Calculations on the (100) surface plane of BaCuBSe3 (C2/m) (slab thickness = 10.3 Å) with GGA-PBEsol (remark: doubtful: the cells may differ in a second way, such as a distortion that only some of them made, so their differences needn't come from the stated change) yield a γ_surf of 0.35 J m⁻².